DFT results

We ran SevenNet-l3i5 (machine-learned potential) on a sheet of HfTe$_{5}$ [Cm, monoclinic] (number of layers: 1) (remark: doubtful: it includes the strain energy of another functional's geometry) and found that its formation energy is -0.43 eV per atom.
When ZrTiMo2C4 [P-1] is calculated with PBEsol, the density of states within about 0.4 eV of the Fermi level is 0.337 states/eV per atom.